DFT results

cubic Sc2Rh6B [Fm-3m] | r²SCAN | heat of formation -0.81 eV per atom